Simulation summary

Formula	Symmetry	System	Functional	Remark	Shortest distance from Os to its first shell of neighbours [Å]	Longest distance from Os to its first shell of neighbours [Å]
Ba2CaOsO6	Fm-3m, No. 225	+0.75% equibiaxial strain in (111)	PBEsol	doubtful	1.928	1.928